r2SCAN with HSE06 band edges gives carbon replacing nitrogen (CN) in sinoite (Si2ON2) (remark: this method missed its lab check) a lowest stable charge state of -1 e.
CCSD(T)//ωB97X-D3(BJ) predicts that the gas-phase dissociative electron attachment e⁻ + GeH2Et → GeHEt + H⁻ (remark: not checked against measurements) has a thermodynamic energy threshold E_thr at 0 K of 1.67 eV.
r²SCAN predicts that the yttrium-hydrogen pair (Y_Zr–H_i) in monoclinic ZrO2 (q = 0, point group C1) has a hydrogen–oxygen bond distance in the defect center of 0.975 Å, a H···A distance (A = nearest acceptor faced by the defect H, here O) of 1.943 Å and a total spin magnetic moment of 0 μ_B.
DLPNO-CCSD(T)/CBS//B3LYP-D4 plus ωB97M-V/SMD solvation gives the aqueous cleavage of the Si-H bond of Si(NH2)3-H (a cluster model of hydrogen-rich nitride or polysilazane) by OH⁻ (3 further explicit waters, etchant at 1 mol/L, associative path) (remark: this method missed its lab check) a largest free energy barrier at 25 °C measured from the reactants or any preceding minimum of 67.9 kJ mol⁻¹ and a log10(k_Eyring/s⁻¹) per bond at 25 °C with 1 mol/L etchant of 0.9.
scalar-relativistic r2SCAN gives an isolated pair of neutral Li and In atoms (lowest electronic state found) a highest occupied molecular orbital energy at a separation of 0.8 Å of -5.05 eV, a highest occupied molecular orbital energy at a separation of 0.9 Å of -4.81 eV, a highest occupied molecular orbital energy at a separation of 1 Å of -4.65 eV, a highest occupied molecular orbital energy at a separation of 1.1 Å of -4.51 eV, a highest occupied molecular orbital energy at a separation of 1.2 Å of -4.36 eV and a highest occupied molecular orbital energy at a separation of 1.3 Å of -4.22 eV.
r2SCAN+rVV10 gives Pd_3 cluster adsorbed on Ru(0001) (lowest-energy structure found, unreacted with the surface) (remark: this method missed its lab check; this method wrongly makes the bulk metal magnetic) a formation energy per atom relative to the bulk metal of 0.12 eV.
r2SCAN-D4//ωB97X-D3(BJ) gives gaseous Nb(NtBu)H⁻ (quartet, anion of: (tert-butylimido)hydridoniobium) (remark: the doublet is spin-contaminated, so the true gap may differ much; a ground state's spin is unsure) an electronic spin-state splitting E_doublet − E_quartet of 0.10 eV.
HSE06 gives an added F atom (bonded to 1 Ga at 1.95 Å and 1 In at 2.14 Å with an angle of 144°; 3.5 Å into the amorphous InGaZnO4 from the interface) at an O vacancy with added 2 F (charge 0; 2.0 Å into the amorphous InGaZnO4 from the interface) in a stack of model 2 of an amorphous SiO2 film on amorphous InGaZnO4 (remark: one small model of the interface) a ground-state F partial charge from intrinsic atomic orbitals of -0.52 e.
rev-vdW-DF2 gives the elementary step NH2* + * → NH* + H* on CoSi2(111) with Si termination (remark: not checked against measurements) a reaction energy for separately adsorbed reactants and products of 0.80 eV.
PBE0-D3(BJ)//ωB97X-D3(BJ) predicts that the gas-phase dissociative electron attachment e⁻ + Mo(EtCp) → Mo + EtCp⁻ (remark: not checked against measurements) has a thermodynamic energy threshold E_thr at 0 K of 0.50 eV.
harmonic transition-state theory on optB88-vdW//rev-vdW-DF2 predicts that the reaction Al(CH3)2BrCl* → Al(CH3)BrCl* + CH3* on Al-terminated Al3Ta(110) (remark: the same calculation in rev-vdW-DF2 missed its lab check on barriers; only an estimate, as no saddle converged) has a log10 k_fwd (s⁻¹) at 200 °C of 1.3, a log10 k_fwd (s⁻¹) at 300 °C of 3.1, a log10 k_fwd (s⁻¹) at 400 °C of 4.4 and a lg(k_rev/s⁻¹) at 300 °C, site-normalised, unit coverages of -0.3.
HSE06 ΔSCF predicts that an N atom (bonded to 2 Si at 1.69 to 1.79 Å and 2 Al at 1.88 to 1.94 Å; 0.4 Å into the amorphous Si3N4 from the interface) in a stack of a-Al2O3/a-Si3N4 stack (remark: atoms' shifts narrowly missed their lab check; one small model of the interface) has a ΔEB(N 1s) referenced to the average line position inside the a-Si3N4 layer of 0.74 eV.
harmonic transition-state theory on r2SCAN+rVV10//rev-vdW-DF2 predicts that the elementary step RhO2* + * → RhO* + O* on Rh(211) (remark: the same calculation in rev-vdW-DF2 missed its lab check on barriers; the slab's lower magnetic state isn't used) has a log10 k_fwd (s⁻¹) at 200 °C of 9.8, a log10 k_fwd (s⁻¹) at 300 °C of 10.3, a log10 k_fwd (s⁻¹) at 400 °C of 10.7 and a lg(k_rev/s⁻¹) at 300 °C, site-normalised, unit coverages of 8.1.
r2SCAN-D4/SMD//B3LYP-D4 gives the aqueous cleavage of the Si-O bond of Si(OSiH3)2(SiH3)-OSiH3 (a cluster model of silicon's native oxide) by F⁻ (3 additional explicit water molecules, 1 M etchant, associative mechanism) (remark: this method missed its lab check) a largest free energy barrier at 25 °C measured from the reactants or any preceding minimum of 63.8 kJ mol⁻¹ and a log10(k_Eyring/s⁻¹) per bond at 25 °C with 1 mol/L etchant of 1.6.
RPBE on rescaled r2SCAN geometries predicts that a freestanding [10-10]-oriented nanowire, 1.16 nm in diameter, of Os (P63/mmc, hexagonal) (36 atoms per unit cell) (remark: functionals differ widely on its moments) has a maximum magnetic moment per atomic site of 0.24 μ_B, a lowest site magnetic moment (largest moment taken as positive) of 0.00 μ_B and a Σμ_i over all atoms in the 36-atom cell of 1.78 μ_B.
HSE06 on r2SCAN+rVV10 geometries gives polar orthorhombic (Pca21) Hf0.5Zr0.5O2 with Te on 6.25% of the cation sites (stress-free, one quasi-random Hf15Zr15Te2O64 cell, lowest unconstrained path found for polarization reversal in 32 formula units) (remark: not checked against measurements) a barrier height for polarization switching of 59.3 meV per formula unit.
scalar-relativistic r2SCAN gives a free pair of neutral rhenium and platinum atoms (lowest-energy state found, μ > 0 for Pt(δ+) polarity) a dipole moment at R = 1.6 Å of 0.79 D, a dipole moment at R = 1.8 Å of -0.84 D, a dipole moment at R = 2 Å of -1.28 D and a dipole moment at R = 2.2 Å of -1.87 D.
r²SCAN predicts that TiBaO3 (P4mm, tetragonal) (tetragonal perovskite structure, in tension along [100], other stresses relaxed) (remark: this method missed its lab check; in r2SCAN the structure is unstable, or nearly so, even before it's strained; earlier instabilities weren't tested) has an ideal tensile strength (ITS, first local maximum in true stress) of 21.5 GPa.
scalar-relativistic CCSD(T) predicts that a free pair of neutral titanium and indium atoms (lowest-lying state found, classical elastic scattering, repulsive part of the interaction, vs. relative kinetic energy) (remark: not checked against measurements) has a MTCS at 100 eV of 4.50 Å², a MTCS at 300 eV of 2.68 Å², a MTCS at 1000 eV of 1.41 Å² and a MTCS at 3000 eV of 0.727 Å².
TASK predicts that an O vacancy near the interface of monoclinic HfO2(001) on amorphous SiO2 (6.2 Å into the amorphous SiO2 from interface 1, at a site bonded to 2 Si) (remark: one site in one model; a metastable level in HSE06; the same calculation in HSE06 missed its lab check) has a height of the +1/0 charge-state transition level above the valence band maximum of monoclinic HfO2 of 0.86 eV.
r2SCAN on r2SCAN+rVV10 geometries gives one Ar atom in vitreous Al2O3 (at the bottleneck of one cell, in a ring of 5 Al and 5 O atoms, centered 1.9 Å from the nearest atom of the unperturbed glass, shortest contact Ar–Al 2.46 Å) (remark: not checked against measurements; a learned potential made the glass; bonds of the glass change) an activation energy for permeation, from the gas phase to the top of the easiest path through the glass of 5.22 eV and a bottleneck energy of the easiest diffusion path through the glass, relative to the most stable site of 3.81 eV.
r2SCAN+rVV10 gives a 180° domain wall on the (010) plane of Pca2_1 HfO2 (biaxially strained by -3% across the polar direction, tetragonal pattern kept, polar layers in register) (remark: not checked against measurements) a theoretical energy gap (of a single domain, on the supercell's k-mesh) of 4.9 eV, a theoretical energy gap (with the walls, on the supercell's k-mesh) of 4.8 eV, a valence-band offset relative to a single domain of 0.14 eV and a CBM shift with respect to the single domain of 0.04 eV.
LDA predicts that tetragonal Hf0.5Zr0.5O2:Ce (P42/nmc, Ce at 6.25% of cations) (Hf15Zr15Ce2O64 SQS supercell, one configuration, matched to the polar phase's (001) plane at -3% biaxial strain, own lowest-energy orientation) (remark: not checked against measurements) has a mean optical dielectric constant of 5.58.
r2SCAN+rVV10 predicts that perovskite SrTiO3 with 2 Ca for Sr in 8 formula units (one quasi-random cell, stress-free, space group Pmm2, pseudocubic axes a ≤ b ≤ c) (remark: not checked against measurements) has an a of 3.868 Å, a lattice constant b of 3.872 Å, a unit cell parameter c of 3.902 Å and a volume per f.u. of 58.45 Å^3.